compound	space group	case	method	remark	isotropic part of the ¹⁷O hyperfine tensor [MHz]	anisotropic part b of the ¹⁷O hyperfine interaction (A∥ = a_iso + 2b) [MHz]	¹⁷O quadrupolar coupling constant CQ [MHz]	integrated spin magnetization in the atom's Voronoi volume [electrons]
alpha-quartz SiO2	P3221	C on Si's site next to a vacancy of O, charge +1, spin 1/2, about C1 symmetry, nucleus: O with 1 C at 1.27 Å and 1 Si at 1.70 Å, 3.95 Å from the atom with the most spin	DD-PBE0 on HSE06 geometries	this charge is never the stable one	-3.64	-0.84	-9.94	0.015
monoclinic hafnium(IV) oxide	-	Cr-for-Hf substitution, charge -2, spin 2, about C1 symmetry, nucleus: O with 2 Hf at 1.97 to 2.08 Å and 1 Cr at 1.98 Å, 1.98 Å from the atom with the most spin	DD-PBE0 on HSE06 geometries	-	0.51	0.65	0.92	0.043